Q: What does r2SCANh give for NaLiMg$_2$P$_2$ in F$\bar{4}$3m, cubic?
A: The calculated band gap is 2.44 eV.

Task: estimate the DFT-r2SCAN result for Ba2Bi2OSe4 in C2/m.
Answer: calculated band gap 1.39 eV

Q: What does r2SCAN+rVV10 give for Y4As2Se3 in Cc?
A: The calculated band gap is 0.58 eV.

Q: What does DFT-r2SCAN give for Ag2AlSn3Ge3 in Cmcm?
A: The calculated band gap is 0.00 eV.

Q: What does DFT-r2SCAN give for TaReB in Cmcm, orthorhombic?
A: The calculated band gap is 0.00 eV.

Q: What does DFT-r2SCAN give for ScZr$_2$Nb$_2$Mn$_4$Fe$_4$Al$_2$ in I$\bar{4}$, tetragonal?
A: The calculated band gap is 0.00 eV.

Q: What does DFT-HSE06 give for CsK$_6$NaGe$_4$Si$_4$ in P2$_1$/c, monoclinic?
A: The calculated band gap is 1.57 eV.

Q: What does HSE06 with spin-orbit coupling give for FrMoO$_3$F in P4bm, tetragonal?
A: The calculated band gap is 3.02 eV.

Q: What does r2SCAN+rVV10 give for SbS2F6 in C2?
A: The calculated band gap is 2.64 eV.

Q: What does DFT-r2SCAN give for FePdP in Pnma, orthorhombic?
A: The calculated band gap is 0.00 eV.

Task: estimate the DFT-HSE06 result for Be$_7$BO$_7$N in P3m1, trigonal.
Answer: calculated band gap 8.53 eV

Q: What does r2SCAN+rVV10 give for BiCu$_2$InTe$_4$ in Pm, monoclinic (remark: without spin-orbit coupling)?
A: The calculated band gap is 0.33 eV.